Calculations on Ba4Ti3TaO12 (P4/mmm) with r2SCAN yield a volume of 13.1 Å3/atom.

With r2SCAN+rVV10, we obtain for CoMn3Sb5 (Cmc2_1) a volume of 20.6 Å3/atom.

Calculations on BiTlNi3S2 (R-3m) with r2SCAN yield a volume of 17.7 Å3/atom.

With r2SCAN+U, we obtain for NiRuTaO6 (Cmmm) a volume of 10.9 Å3/atom.